Simulation summary

Crystal; Space group; Case; Theory; Result
Nb2Sn; Cmmm; -; HSE06 hybrid DFT; elastic Debye temperature 333.9 K
MgVO3; Cmcm; +0.8% biaxial strain in the (100) plane; r2SCAN meta-GGA; magnetic moment 0.20 μB per atom